B20 RuSi was studied in PBEsol, where its cell volume per atom equals 13 Å³ per atom.